Computed values

crystal & space group & case & functional & result \\
\hline
Ba2SrO3 & Cmcm & at 6 GPa & DD-RSH-CAM & calculated smallest direct gap 5.342 eV \\
TiIrCu & Cmcm & at 7.5 GPa & HSE & volume 13.5 Å³/atom \\